Computed values

Task: estimate the r²SCAN result for WPtS4 (space group P-6m2).
Answer: near-Fermi-level density of states (DOS, window half-width ≈ 0.2 eV) 0.436 states/eV per atom

Task: estimate the GGA-PBE result for W2SeTe3 (space group P-3m1).
Answer: electron effective mass 0.53 m0

Task: estimate the mBJ+SOC result for RbMg2AsS (space group I-4m2) (on the lattice of RbCd2AsS).
Answer: calculated smallest direct gap 2.044 eV

Task: estimate the GGA-PBE result for ZrTi2MoN4 (space group No. 160) (under 3 GPa).
Answer: near-Fermi-level density of states (DOS, window half-width ≈ 0.2 eV) 0.458 states/eV per atom